Formula & Space group & Method & Bulk modulus [GPa] & lab value \\
\hline
HfTaCN & P4/mmm & DFT-PBEsol & 315 & - \\
ordered Nb$_{0.5}$Ta$_{0.5}$Mo & Cmmm & PET-OMAD-S (machine-learned potential) & 210 & - \\
ordered Hf$_{0.5}$Ti$_{0.5}$C & P4/mmm & PET-OMAD-S (machine-learned potential) & 248 & - \\
AgCuAl & P3m1 & DFT-PBEsol & 121 & - \\
SrSn$_3$Te$_4$ & Pm-3m & PET-OMAD-S (machine-learned potential) & 42 & - \\
TaZr$_2$NbN$_4$ & P-6m2 & DFT-PBEsol & 304 & - \\
In$_2$PN & P-4m2 & PET-OMAD-S (machine-learned potential) & 91 & - \\
bcc Ta & - & DFT-PBE & 197 & bulk modulus = 196.3 GPa (bcc, polycrystal, 298 K) \\
W$_2$Al$_3$ & I4/mmm & DFT-PBEsol & 162 & - \\
Au$_2$InSn & P-6m2 & MACE-MPA-0 (machine-learned potential) & 68 & - \\
ordered Sn$_{0.5}$Ge$_{0.25}$Si$_{0.25}$ & P-4m2 & SevenNet-l3i5 (machine-learned potential) & 55 & - \\
defect chalcopyrite HgGa$_2$Te$_4$ & I-4 & PET-OMAD-S (machine-learned potential) & 29 & - \\